formula, symmetry, theory, remark, formation energy referenced to the P-3m1 phases of Rb₂Hg₇ and K₂Hg₇ [meV atom⁻¹]
trigonal KRbHg₇, P3m1, LDA (VWN), doubtful: it includes the strain energy of another functional's geometry, 1.216